Calculated properties

Crystal; Space group; Method; Remark; Net moment [μB/atom]
Pt4Tm3; R-3; r2SCAN meta-GGA; 4f moments left out; 0.00